formula & space group & system & method & remark & result \\
\hline
(10$\bar{1}$0) YNiSn surface & P$\bar{6}$2m, hexagonal & 18.7 Å thick & DFT (LDA) & doubtful: it includes the strain energy of another functional's geometry & surface energy σ 1.63 J/m² \\
MgYPd$_5$P$_2$ & P4/mmm, tetragonal & neutral Pd vacancy (14-fold site), 36-atom supercell, elemental reference states & DFT-PBEsol & - & energy of formation 1.92 eV \\